Computed values

Calculations on HfZn2Ge2 (hafnium zinc germanide) (Cmcm, #63) with r²SCAN yield an interband part of Im ε(ω) at a photon energy of 0.5 eV of 48, an interband part of Im ε(ω) at a photon energy of 0.75 eV of 42, an interband part of Im ε(ω) at a photon energy of 1 eV of 51, an interband part of Im ε(ω) at a photon energy of 1.25 eV of 43, an interband part of Im ε(ω) at a photon energy of 1.5 eV of 39 and an interband part of Im ε(ω) at a photon energy of 2 eV of 32.
Calculations on intermetallic CaZn5 (Pnma, #62) with r²SCAN yield a plasma energy of 3.75 eV, a root-mean-square Fermi velocity of 5.05 ×10⁵ m/s, a resistivity–mean free path product (ρλ) of 20.1 ×10⁻¹⁶ Ω m², a minimum unscreened plasma frequency of 3.06 eV, a maximum plasma energy ħω_p of 4.25 eV and a ρ_0λ along the best axis of 16.5 ×10⁻¹⁶ Ω m².
Calculations on Ba2PtGaO6 (barium platinum gallium oxide) (R-3m, #166) with r²SCAN yield a plasma energy of 0.85 eV, a root-mean-square Fermi velocity of 1.01 ×10⁵ m/s, a resistivity–mean free path product (ρλ) of 74.8 ×10⁻¹⁶ Ω m², a minimum unscreened plasma frequency of 0.84 eV, a maximum plasma energy ħω_p of 0.87 eV and a ρ_0λ along the best axis of 71.4 ×10⁻¹⁶ Ω m².
With r²SCAN, we obtain for intermetallic SrLaIn2 (P4/mmm, #123) an interband part of Im ε(ω) at a photon energy of 3 eV of 7.3 and an interband part of Im ε(ω) at a photon energy of 5 eV of 3.3.
Calculations on LaPdAuGe2 (lanthanum palladium gold germanide) (P4/nmm, #129) with r²SCAN yield a mean imaginary part of the interband dielectric function from 800 to 2500 nm of 25.
Calculations on CrNpOS2 (C2/m, #12) with r²SCAN yield a magnetisation μ_0M of 0.56 T and a Fermi-level spin polarization of 96 %.
Calculations on Eu2(SO4)3 (R-3c, #167) with r²SCAN yield a hole effective mass m_h* in the (001) plane of 11 m₀ and a hole effective mass along the c axis of 8.8 m₀.
Calculations on Rb3NpO4(OH)2·H2O (P21/c) with r²SCAN yield a B/G of 2.66, a longitudinal acoustic velocity of 3.05 km s⁻¹, a transverse speed of sound of 1.53 km s⁻¹, a Debye-averaged speed of sound of 1.71 km s⁻¹, a Debye temperature θ_D of 208 K and a theoretical minimum κ_L of 0.57 W/m·K.
With r²SCAN, we obtain for intermetallic Sc3Ir2Cu (P4/mmm, #123) a width of the hyperbolic region of 0.00 eV and a mean imaginary part of the interband dielectric function from 800 to 2500 nm of 36.
With r²SCAN, we obtain for BaPm2PdO5 (barium promethium palladium oxide) (P4/mbm, #127) a hole effective mass m_h* in the (001) plane of 4.3 m₀ and a hole effective mass along the c axis of 3.1 m₀.
With r²SCAN, we obtain for Nb2AlB6 (P6/mmm) a mean Bader basin volume V_Bader of Nb of 11.7 Å^3, a mean Bader basin volume V_Bader of Al of 4.2 Å^3 and a mean Bader basin volume V_Bader of B of 8.9 Å^3.
With r²SCAN, we obtain for CaPbCr2O8 (calcium lead chromium oxide) (P-3m1, #164) an electric field gradient V_zz at Ca of -3.17 ×10²¹ V/m², a Ca-site field-gradient asymmetry parameter of 0.00, an unsigned quadrupole coupling constant (QCC) of Ca of 3.12 MHz, a max. NQR freq. (Ca) of 0.669 MHz, an electric field gradient V_zz at Pb of -26.6 ×10²¹ V/m² and a Pb-site field-gradient asymmetry parameter of 0.00.
With r²SCAN, we obtain for intermetallic La2Pt4Zn3In (P-4m2, #115) a 3d orbital population per Zn atom (occupied states) of 9.9, a normalized first moment of the occupied Zn 3d projected density of states about E_F of -7.39 eV, a 5s orbital population per In atom (occupied states) of 1.3, a normalized first moment of the occupied In 5s projected density of states about E_F of -6.03 eV, a 5p orbital population per In atom (occupied states) of 2.3 and a normalized first moment of the occupied In 5p projected density of states about E_F of -3.41 eV.
With r2SCAN+rVV10, we obtain for Tl2Cr2USe6 (thallium chromium uranium selenide) (C2/m, #12) a ΔE_hull of 29 meV/atom, a cohesive energy of 4.05 eV/atom, a crystal density of 6.97 g cm⁻³ and a DFT+SOC formation energy of -0.899 eV/atom.
With HSE06, we obtain for RbInZrF6 (rubidium indium zirconium fluoride) (P-31c, #163) a calculated band gap E_g of 3.27 eV.
Calculations on intermetallic Sc4Ru2PdZn (R-3m, #166) with r²SCAN yield a reflection dip wavelength λ_dip of 440 nm and a reflectivity at the dip wavelength of 42 %.
Calculations on Cs2SrVI6 (cesium strontium vanadium iodide) (Fm-3m, #225) with r2SCAN+U+rVV10 yield a magnitude of m_s(V) with SOC of 2.68 μ_B.
With r²SCAN, we obtain for Rb2H(BH4) (Imm2, #44) a ΔE_hull of 42 meV/atom, a cohesive energy of 2.78 eV/atom and a crystal density of 2.41 g cm⁻³.
With r2SCAN+U+rVV10, we obtain for RbNiBr3 (rubidium nickel bromide) (P6_3/mmc, #194) an electric field gradient V_zz at Rb of 1.95 ×10²¹ V/m², a Rb-site field-gradient asymmetry parameter of 0.00, an unsigned quadrupole coupling constant (QCC) of Rb of 6.29 MHz, a max. NQR freq. (Rb) of 3.14 MHz, an electric field gradient V_zz at Ni of 0.29 ×10²¹ V/m² and a Ni-site field-gradient asymmetry parameter of 0.06.
With r²SCAN, we obtain for intermetallic Sr2IrZn7 (P-4m2, #115) a calculated band gap with SOC of 0.00 eV.
With r2SCAN+rVV10, we obtain for intermetallic Mg2In5Bi5 (C2/m, #12) a calculated band gap with SOC of 0.00 eV.
Calculations on ZrP2Se (Pm, #6) with HSE06 yield a calculated lowest direct bandgap of 1.27 eV, a calculated band gap with SOC of 0.13 eV and a calculated lowest direct energy gap with spin–orbit effects of 1.26 eV.
With r2SCAN shifted to the HSE06 gap, we obtain for SrZnAsO (P-3m1) a calculated blueshift of the absorption onset from the bandgap of 1.51 eV, a direct absorption onset at α = 10 μm⁻¹ of 2.47 eV, an α_dir(589 nm) of 0.45 per μm and a theoretical maximum power conversion efficiency of a 0.5 μm thick solar cell from direct absorption of 10.2 %.
Calculations on VGe (P213) with r²SCAN yield a magnetization M of 0.00 μB/atom.
With r²SCAN, we obtain for intermetallic La2PdAl3 (P6_3/mmc, #194) a spectral reflectance R(λ) at 450 nm of 59 %, a spectral reflectance R(λ) at 550 nm of 62 %, a spectral reflectance R(λ) at 633 nm of 59 % and a spectral reflectance R(λ) at 650 nm of 59 %.
Calculations on MgP4 (P41212) with r²SCAN yield an electron effective mass m* of 1.20 m₀.
With r2SCAN+U, we obtain for Mo2O4(SO4) (P21) a magnetization M of 0.00 μB/atom.
With HSE06, we obtain for CdGa2Se3S (P1, #1) a calculated band gap E_g of 2.62 eV.
Calculations on BaPdPtGa2 (P4/nmm) with r²SCAN yield a C11 of 118 GPa, a C12 of 66.9 GPa, a C13 of 74.3 GPa, a C33 of 106 GPa, a C44 of 31.1 GPa and a C66 of 5.3 GPa.
Calculations on C10H7CuN7O (P-1, #2) with r2SCAN+rVV10 shifted to the HSE06 gap yield a direct absorption onset at α = 1 μm⁻¹ of 3.81 eV, a calculated blueshift of the absorption onset from the bandgap of 0.01 eV, a direct absorption onset at α = 10 μm⁻¹ of 6.29 eV, an α_dir(589 nm) of 0.00 per μm and a theoretical maximum power conversion efficiency of a 0.5 μm thick solar cell from direct absorption of 0.1 %.
With r2SCAN+U, we obtain for Ba2YFeO5 (Cmc21) a Fe–O nearest-neighbor distance of 1.83 angstrom, an Y–O nearest-neighbor distance of 2.15 angstrom and a Ba–O nearest-neighbor distance of 2.69 angstrom.
With r2SCAN+rVV10, we obtain for intermetallic Ce3Pd3Bi4 (I-43d, #220) a DOS(E_F) (with SOC) of 0.95 per eV per atom.